{"formula": "trigonal In₂Ge₂O₅", "sg": "P3̄m1", "xc": "r2SCAN+rVV10", "average electron effective mass [m0]": 0.20}